Simulation summary

crystal  system  functional  remark  calculated electronic band gap [eV]
anatase TiO2 with 1 Ba for Ti and 2 interstitial H in 8 formula units  lowest arrangement found, stress-free, space group Cm  HSE06 on r²SCAN+rVV10 geometries  not checked against measurements  3.40